cesium hexafluoromanganate(IV) (No. 164) | mBEEF | calculated Eg: 3.75 eV
SbAs (Pmma), Pmma order with 67% unlike pairs | TM (remark: doubtful: it includes the strain energy of another functional's geometry) | total energy with respect to the Imm2-ordered phase: 52.12 meV atom⁻¹
MnAl2GeO6 (No. 146), cell parameters taken from MnAl2SnO6 | MACE-MPA-0 (machine-learned potential) | c44: 57.14 GPa | Poisson's ratio (Voigt–Reuss–Hill average): 0.292 | longitudinal wave velocity of the polycrystalline aggregate: 7.473 km/s | polycrystalline transverse sound velocity: 4.047 km/s | elastic-constant Debye temperature TD: 614.4 K
Ba4Ir4Ga2SiGe (I4mm) | PET-OMat-S (machine-learned potential) | G_Hill: 33.12 GPa | Young's modulus (Voigt–Reuss–Hill average): 80.98 GPa | c11: 120.7 GPa | c12: 30.66 GPa | c13: 25.51 GPa | c33: 59.38 GPa
Nb2CrMn3Ir6 (No. 12) | PET-OMat-S (machine-learned potential) | lowest zone-centre optic mode frequency (negative when imaginary): 75.24 cm-1
L21 MnCo2Al, biaxially strained by +0.8% in the (110) plane | DFT (PBEsol) | calculated Eg: 0.00 eV
NiTaF6 (C2/m), on the lattice of PdTaF6 | DFT (LDA) | net magnetization: 0.12 μB/atom
Na3Sc3Ga2N6 (No. 174) | hybrid DFT (HSE06) | calculated Eg: 0.76 eV